crystal, theory, remark, charge-state transition level (0/-) referenced to the VBM [eV], charge-state transition level (0/-) under the CBM [eV], (0/-1) charge transition level relative to the vacuum level [eV]
single antimony atom adsorbed on a suspended InSe monolayer, dielectric-dependent range-separated hybrid r2SCAN, the same atoms are lower as another defect; such values missed their lab check, 1.97, 1.21, -4.98